Computed values

formula & system & theory & remark & result \\
\hline
BCC W(110)/FCC Cu(111) contact with 7 × 10¹⁴ atoms/cm² of interfacial fluorine & stacking from bottom to top, 14:18 coincidence cell, strain ≤ 1.3%, close-packed rows rotated by 6° from one crystal to the next & PBEsol + Landauer transport & the same calculation in r2SCAN missed its lab check on sharp joins of pure metals; an idealized interface; a lower structure may exist & specific resistance 2.02 fΩ m²; mean electron reflection probability (incident from the lower W) 62.7 %; mean electron reflection probability (incident from the upper Cu) 70.5 %; Landauer conductance per area 0.3296 ×10¹⁵ S/m² \\
Σ61 (11 1 0)[001] symmetric tilt grain boundary in bcc Ta & - & r2SCAN + Landauer transport & this method missed its lab check & specific resistance 0.324 fΩ m²; mean electron reflection probability 36.4 %; Landauer conductance per area 1.125 ×10¹⁵ S/m² \\
(21-34) TB in hcp-Re & - & PBEsol + Landauer transport & the same calculation in r2SCAN missed its lab check & specific resistance 1.06 fΩ m²; mean electron reflection probability 58.0 %; Landauer conductance per area 0.5480 ×10¹⁵ S/m² \\
fcc silver (113) grain boundary (Σ11, symmetric tilt about [1-10]) & - & r2SCAN + Landauer transport & this method missed its lab check & specific resistance 0.0647 fΩ m²; mean electron reflection probability 5.34 %; Landauer conductance per area 0.8253 ×10¹⁵ S/m² \\
the bcc Mo(110) / 7.1 O atoms per nm² / bcc W(110) junction & listed from the bottom up, strained by up to 0.3%, close-packed rows parallel & LAK + Landauer transport & the same calculation in r2SCAN missed its lab check on sharp joins of pure metals; an idealized interface & specific resistance 1.32 fΩ m²; mean electron reflection probability (incident from the lower Mo) 63.9 %; mean electron reflection probability (incident from the upper W) 42.5 %; Landauer conductance per area 0.4026 ×10¹⁵ S/m² \\
the (10-11)[1-210] symmetric tilt grain boundary in hcp Hf & - & r2SCAN + Landauer transport & this method missed its lab check & specific resistance 1.81 fΩ m²; mean electron reflection probability 48.5 %; Landauer conductance per area 0.2688 ×10¹⁵ S/m² \\
interface of hexagonal close-packed rhenium (0001) with face-centered cubic iridium (111) & bottom layer first, strain at most 0.7%, close-packed rows parallel & PBEsol + Landauer transport & the same calculation in r2SCAN missed its lab check; an idealized interface & specific resistance 0.786 fΩ m²; mean electron reflection probability (incident from the lower Re) 53.6 %; mean electron reflection probability (incident from the upper Ir) 60.9 %; Landauer conductance per area 0.7285 ×10¹⁵ S/m² \\
the Σ3 (771)/(113)[1-10] asymmetric tilt grain boundary in fcc Rh & - & r2SCAN + Landauer transport & this method missed its lab check & specific resistance 0.238 fΩ m²; mean electron reflection probability (incident from the (771) grain) 35.1 %; mean electron reflection probability (incident from the (113) grain) 36.4 %; Landauer conductance per area 1.500 ×10¹⁵ S/m² \\
Σ3 (55-1)/(117)[1-10] asymmetric tilt grain boundary in rock-salt HfN & - & PBEsol + Landauer transport & the same calculation in r2SCAN missed its lab check on pure metals' clean boundaries & specific resistance 1.72 fΩ m²; mean electron reflection probability (incident from the (55-1) grain) 67.1 %; mean electron reflection probability (incident from the (117) grain) 64.8 %; Landauer conductance per area 0.3826 ×10¹⁵ S/m² \\
HCP Ru (0001)/rock-salt ZrN (001) (4 atomic planes)/HCP Ru (0001) stack & stacking sequence from the bottom, 5:3:5 surface-cell match, coherency strain at most 1.4%, relative azimuthal rotation of close-packed rows between neighbours 14° then 14° & LAK + Landauer transport & the same calculation in r2SCAN missed its lab check on sharp joins of pure metals; an idealized interface & specific resistance 3.34 fΩ m²; mean electron reflection probability 85.0 %; Landauer conductance per area 0.2546 ×10¹⁵ S/m² \\
the Σ59 (553)[1-10] symmetric tilt grain boundary in CsCl-type RuAl & - & PBEsol + Landauer transport & the same calculation in r2SCAN missed its lab check on pure metals' clean boundaries & specific resistance 1.03 fΩ m²; mean electron reflection probability 58.8 %; Landauer conductance per area 0.5699 ×10¹⁵ S/m² \\
the (411) twin boundary in C11b WSi2 & - & r2SCAN + Landauer transport & this method missed its lab check on pure metals' clean boundaries; sensitive to the cell, as the crystal has few channels & specific resistance 26.2 fΩ m²; mean electron reflection probability 77.7 %; Landauer conductance per area 0.02969 ×10¹⁵ S/m² \\
the asymmetric 40.5° grain boundary (5 -14 3)/(-5 -13 6) (Σ23) in CsCl-type NiAl & - & LAK + Landauer transport & the same calculation in r2SCAN missed its lab check on pure metals' clean boundaries & specific resistance 0.826 fΩ m²; mean electron reflection probability (incident from the (5 -14 3) grain) 45.1 %; mean electron reflection probability (incident from the (-5 -13 6) grain) 46.4 %; Landauer conductance per area 0.5533 ×10¹⁵ S/m² \\
the C11b MoSi2(110) / 7.1 O atoms per nm² / C11b MoSi2(110) junction & listed from the bottom up, close-packed rows parallel & PBEsol + Landauer transport & the same calculation in r2SCAN missed its lab check on sharp joins of pure metals; an idealized interface; sensitive to the cell, as the crystal has few channels; a lower structure may exist & specific resistance 14.4 fΩ m²; mean electron reflection probability 63.6 %; Landauer conductance per area 0.04415 ×10¹⁵ S/m² \\
the Σ81 (778)[1-10] symmetric tilt grain boundary in bcc W & - & PBEsol + Landauer transport & the same calculation in r2SCAN missed its lab check & specific resistance 1.13 fΩ m²; mean electron reflection probability 51.1 %; Landauer conductance per area 0.4537 ×10¹⁵ S/m² \\
Σ77 (8-23)[11-2] symmetric tilt grain boundary in fcc Cu & - & LAK + Landauer transport & the same calculation in r2SCAN missed its lab check & specific resistance 0.149 fΩ m²; mean electron reflection probability 14.5 %; Landauer conductance per area 0.9714 ×10¹⁵ S/m² \\
stacking fault on (0 0 1) with displacement vector 1/4[1 1 0] in C54 TiSi2 & with a the shortest axis and c the longest & PBEsol + Landauer transport & the same calculation in r2SCAN missed its lab check on pure metals' clean boundaries & specific resistance 0.912 fΩ m²; mean electron reflection probability 32.8 %; Landauer conductance per area 0.3601 ×10¹⁵ S/m² \\
Si-terminated fluorite CoSi2(111) / C54 TiSi2(001) junction & bottom → top, 7:4 surface cells, max. strain 2.3%, θ = 10° between close-packed rows of successive crystals, axes a < b < c & PBEsol + Landauer transport & the same calculation in r2SCAN missed its lab check on sharp joins of pure metals; an idealized interface & specific resistance 2.18 fΩ m²; mean electron reflection probability (incident from the lower CoSi2) 68.5 %; mean electron reflection probability (incident from the upper TiSi2) 48.2 %; Landauer conductance per area 0.2673 ×10¹⁵ S/m² \\
the Σ33 (714)[11-2] symmetric tilt grain boundary in rock-salt TiN & - & LAK + Landauer transport & the same calculation in r2SCAN missed its lab check on pure metals' clean boundaries & specific resistance 1.19 fΩ m²; mean electron reflection probability 59.6 %; Landauer conductance per area 0.5032 ×10¹⁵ S/m² \\
asymmetric 27.8° grain boundary (2 -8 7)/(-10 4 1) (Σ13) in CsCl-type IrAl & - & PBEsol + Landauer transport & the same calculation in r2SCAN missed its lab check on pure metals' clean boundaries; a form of nearly equal energy has another resistance; may not be converged & specific resistance 6.72 fΩ m²; mean electron reflection probability (incident from the (2 -8 7) grain) 68.2 %; mean electron reflection probability (incident from the (-10 4 1) grain) 69.2 %; Landauer conductance per area 0.1023 ×10¹⁵ S/m² \\
bcc Mo(110) / D022 Al3Hf(112) junction & bottom-to-top order, commensurate at 12:3 surface unit cells, ≤0.8% strain, close-packed directions aligned & PBEsol + Landauer transport & the same calculation in r2SCAN missed its lab check on sharp joins of pure metals; an idealized interface & specific resistance 1.79 fΩ m²; mean electron reflection probability (incident from the lower Mo) 73.9 %; mean electron reflection probability (incident from the upper Al3Hf) 36.6 %; Landauer conductance per area 0.3087 ×10¹⁵ S/m² \\
the asymmetric 48.6° grain boundary (2 -5 0)/(-14 -1 8) (Σ87) in L12 Al3Sc & - & r2SCAN + Landauer transport & this method missed its lab check on pure metals' clean boundaries & specific resistance 1.88 fΩ m²; mean electron reflection probability 52.1 %; Landauer conductance per area 0.2767 ×10¹⁵ S/m² \\
hcp-Ru(0001)/FeB-type-TiSi(010) interface & stacking from bottom to top, 15:3 coincidence cell, strain ≤ 1.6%, close-packed rows rotated by 8° from one crystal to the next & r2SCAN + Landauer transport & this method missed its lab check on sharp joins of pure metals; an idealized interface; it has moments that may be an artifact & specific resistance 4.19 fΩ m²; mean electron reflection probability (incident from the lower Ru) 90.7 %; mean electron reflection probability (incident from the upper TiSi) 39.2 %; Landauer conductance per area 0.1550 ×10¹⁵ S/m² \\
Σ73 (661)[1-10] symmetric tilt grain boundary in fcc Al & - & PBEsol + Landauer transport & the same calculation in r2SCAN missed its lab check & specific resistance 0.251 fΩ m²; mean electron reflection probability 26.7 %; Landauer conductance per area 1.064 ×10¹⁵ S/m² \\
bcc Mo(110)/B20 CoSi(001) interface & stacking from bottom to top, 8:3 coincidence cell, strain ≤ 2.2%, close-packed rows rotated by 10° from one crystal to the next & LDA + Landauer transport & the same calculation in r2SCAN missed its lab check on sharp joins of pure metals; an idealized interface; sensitive to the cell, as the crystal has few channels; its magnetic state is unsure & specific resistance 19.3 fΩ m²; mean electron reflection probability (incident from the lower Mo) 96.9 %; mean electron reflection probability (incident from the upper CoSi) 50.0 %; Landauer conductance per area 0.03802 ×10¹⁵ S/m² \\
Si-terminated fluorite CoSi2(111)/C/Si-terminated fluorite CoSi2(111) junction with 8.2 C atoms/nm² & bottom layer named first, in-plane close-packed rows parallel, upper lead aligned with lower lead & r2SCAN + Landauer transport & this method missed its lab check on sharp joins of pure metals; an idealized interface & specific resistance 1.02 fΩ m²; mean electron reflection probability 45.7 %; Landauer conductance per area 0.4495 ×10¹⁵ S/m² \\
asymmetric 40.5° grain boundary (5 -14 3)/(-5 -13 6) (Σ23) in bcc Mo & - & PBEsol + Landauer transport & the same calculation in r2SCAN missed its lab check & specific resistance 0.889 fΩ m²; mean electron reflection probability (incident from the (5 -14 3) grain) 53.0 %; mean electron reflection probability (incident from the (-5 -13 6) grain) 52.5 %; Landauer conductance per area 0.5935 ×10¹⁵ S/m² \\
the bcc Mo(110) / 1 atomic plane of rock-salt TiN(001) / bcc Mo(110) junction & listed from the bottom up, matched at 7:5:7 surface cells, strained by up to 2.6%, each crystal's close-packed rows turned from the last one's by 9° then 9° & r2SCAN + Landauer transport & this method missed its lab check on sharp joins of pure metals; an idealized interface; a layer is distorted or partly rebuilt & specific resistance 1.31 fΩ m²; mean electron reflection probability 61.5 %; Landauer conductance per area 0.4677 ×10¹⁵ S/m² \\
about 10 Å of melt-quenched Ta2N sandwiched between fcc Cu(111) contacts & most stable of 3 small samples, bottom-up order, parallel close-packed rows, the two leads twinned & PBEsol + Landauer transport & the same calculation in r2SCAN missed its lab check on sharp joins of pure metals; a learned potential made the glass & specific resistance 2.63 fΩ m²; mean electron reflection probability 74.6 %; Landauer conductance per area 0.2834 ×10¹⁵ S/m² \\
fcc Cu(111) / bcc Mo(110) junction & stacking from bottom to top, 10:8 coincidence cell, strain ≤ 0.9%, close-packed rows rotated by 6° from one crystal to the next & LAK + Landauer transport & the same calculation in r2SCAN missed its lab check; an idealized interface & specific resistance 1.53 fΩ m²; mean electron reflection probability 63.1 %; Landauer conductance per area 0.4110 ×10¹⁵ S/m² \\
FCC Cu(111)–HCP Ru(0001) contact & mean of 3 small samples, listed from the bottom up, matched at 13:12 surface cells, strained by up to 1.4%, each crystal's close-packed rows turned from the last one's by 16°, with about 50% of the atoms exchanged at random between the two interfacial planes & r2SCAN + Landauer transport & this method missed its lab check on sharp joins of pure metals; the mixing is imposed, and needn't be stable & specific resistance 1.05 fΩ m² \\
a fault with a vector of about [0.66 -0.34 0.19], which began as the Al-rich antiphase boundary on (1 1 1) with displacement vector 1/2[1 -1 1] in CsCl-type RhAl & - & r2SCAN + Landauer transport & this method missed its lab check on pure metals' clean boundaries; it slid to another displacement vector as it relaxed; may not be converged & specific resistance 2.40 fΩ m²; mean electron reflection probability 50.2 %; Landauer conductance per area 0.2096 ×10¹⁵ S/m² \\